Calculations on Sc₄CSeS₂ [Imma, #74] (Imma-ordered, unlike-pair fraction 46%) with BLYP (remark: doubtful: it includes the strain energy of another functional's geometry) yield an enthalpy of formation of -1.65 eV per atom.

With DFT-PBEsol, we obtain for BaAu₂Si [P6₃/mmc, #194] an elastic tensor component C33 of 90.61 GPa, an elastic tensor component C44 of 19.71 GPa, a Voigt-Reuss-Hill Poisson ratio ν_VRH of 0.346, a longitudinal wave speed cL in a polycrystal of 3.175 km s⁻¹, a transverse acoustic velocity vT in polycrystalline form of 1.542 km s⁻¹ and a Debye temperature (elastic) of 179.0 K.

With MACE-MPA-0 (machine-learned potential), we obtain for ordered Sr₀.₅Ca₀.₅LaAgS₃ [Pm, #6] a bulk modulus B of 51 GPa.

With hybrid DFT (HSE06), we obtain for ordered ZnSe₀.₅Te₀.₅ [R3m, #160] (R3m-ordered, unlike-pair fraction 38%) a density ρ of 5.386 g/cm3, an avg. NN distance rNN of 2.523 Å, a lattice parameter a of 4.190 Å and a unit cell dimension c of 82.07 Å.

With optB88-vdW, we obtain for MgAl₂SiO₆ [R-3, #148] an electron effective mass m* of 0.39 m₀.

Calculations on ordered Zn₀.₇₅Cd₀.₂₅Se [Cm, #8] with hybrid DFT (HSE06) yield an enthalpy of formation of -0.83 eV per atom.

With DFT-PBEsol, we obtain for Cs₂TiF₂Br₂Cl₂ [Fmmm, #69] a cell volume per atom of 29.9 Å³/atom.

With DFT (r2SCAN), we obtain for Hf₅MoC₆ [C2/m, #12] an enthalpy of formation of -0.98 eV per atom.

Calculations on MnFe₃Sn₄ [R3, #146] with PET-OMat-S (machine-learned potential) yield a cell volume per atom of 16.8 Å³/atom.

With hybrid DFT (HSE06), we obtain for Ba₂Au₄InSi₃ [P-4m2, #115] a D(E) averaged from about 0.2 eV below to about 0.2 eV above EF of 0.381 states/eV per atom, a polycrystalline shear modulus in the Voigt-Reuss-Hill approximation of 33.63 GPa, a Hill Young's modulus EH of 88.24 GPa, an elastic tensor component C11 of 121.3 GPa, an elastic tensor component C12 of 50.19 GPa and an elastic tensor component C13 of 62.94 GPa.

With DFT (LDA), we obtain for Cs₂MgGe [Cmcm, #63] (same cell size and shape as Cs₂MgPb) a calculated band-gap energy of 0.00 eV.

With hybrid DFT (HSE06), we obtain for Co₆CuAg [Pmm2, #25] (P = 5 GPa) (remark: doubtful: the cells may be in different spin or electronic states, so their differences needn't come from the stated change) a D(E) averaged from about 0.2 eV below to about 0.2 eV above EF of 0.277 states/eV per atom, a spin polarization around the Fermi energy of -21.52 % and a largest single-site spin moment (m_max) of 2.153 μ_B.

Calculations on BaCuCrAs₂ [I-4m2, #119] (up-up-down spin configuration) with AM05 yield a calculated band-gap energy of 0.00 eV.

With DFT-PBEsol, we obtain for Cr₃Pt₄ [I4/mmm, #139] a D(E) averaged from about 0.2 eV below to about 0.2 eV above EF of 1.037 states/eV per atom.

Calculations on pyrochlore-type indium pyrosilicate (biaxial ε∥ = -1%, (001) plane) with MACE-MPA-0+D3(BJ) (machine-learned potential) yield an E_strained − E_unstrained of 2.910 meV atom⁻¹ and a mean biaxial stress (tension positive) of -4.890 GPa.

With DFT-PBEsol, we obtain for HfTi3C3Si [R3m] (-0.5% uniaxial strain along [0001]) a calculated band-gap energy of 0.00 eV.

With vdW-DF, we obtain for ZrSiS [P4/nmm] (-3% biaxial strain in the (110) plane) an E_strained − E_unstrained of 29.08 meV atom⁻¹ and a mean biaxial stress (tension positive) of -9.346 GPa.

With DFT (r2SCAN), we obtain for AlBiO₃ [C2/m, #12] (biaxial ε∥ = -1%, (001) plane) a maximum first-shell Al–neighbour separation r_max of 1.948 Å and a relative change in the (001) interplanar spacing of 1.075 %.

With rev-vdW-DF2, we obtain for boron monoselenide [R-3m, #166] (P = 4 GPa) an orientationally averaged effective hole mass (harmonic average) of 0.449 m₀.

With HSE12s, we obtain for CaZrO3 [R-3c] (on the lattice of SrZrO3) a calculated Eg (direct) of 5.595 eV.

With TM, we obtain for lithium cyanide [Pnma, #62] ([001]–[010] shear strain: +1.2%) an electron effective mass m* of 1.40 m₀.

Calculations on NpSb [P4/mmm] with PET-OMat-S (machine-learned potential) yield an enthalpy of formation of -0.23 eV per atom.

Calculations on 1T-platinum disulphide ([11-20]–[0001] shear strain: +2.25%) with DD-r²SCANH yield a calculated Eg (direct) of 1.391 eV.

Calculations on Rb₃TaTe₄ [I-43m, #217] with PET-OMat-S (machine-learned potential) yield a lowest zone-center optical phonon frequency (negative if imaginary) of 35.31 cm⁻¹.